Computed values

tetragonal InGaSb2(100) [zincblende (110)]/tetragonal NiF2(110) junction, fit 4 by r2SCAN+rVV10 with HSE06 band edges => hole barrier from InGaSb2 into NiF2 3.62 eV, electron barrier from NiF2 into InGaSb2 -2.26 eV
hexagonal AlB2(0001)/rhombohedral Ba2NF(0001) interface by r2SCAN+rVV10 => shortest interatomic distance across the interface 3.14 Å, interface dipole Δ 3.03 eV
tetragonal MoSi2(001)/cubic RbF(100) interface by r2SCAN+rVV10 => shortest interatomic distance across the interface 1.67 Å, interface dipole Δ 2.33 eV
cubic HfC(100)/tetragonal BAsO4(100) interface by r2SCAN+rVV10 (remark: this method failed a lab check: work of separation) => work of separation W_sep 0.603 J/m2
SrGaGe(10-13) surface (No. 194) by r2SCAN => workfunction 3.40 eV
B2 TbMg(111)/tetragonal CsN3(110) interface by r2SCAN+rVV10 => shortest interatomic distance across the interface 2.32 Å, interface dipole Δ 3.16 eV
tetragonal Ba2TiSi2O8(100)/hexagonal WSe2(0001) junction by r2SCAN+rVV10 with HSE06 band edges => hole barrier from Ba2TiSi2O8 into WSe2 -2.77 eV, electron barrier from WSe2 into Ba2TiSi2O8 1.67 eV
Al3Sc(111) in contact with Al-terminated V2AlC(0001) (211 MAX type) by r2SCAN+rVV10 => work of separation W_sep 2.47 J/m2, Wad (capped at 2γ_metal) 2.47 J/m2, wetting angle 49.8 °, metal–substrate distance 2.41 Å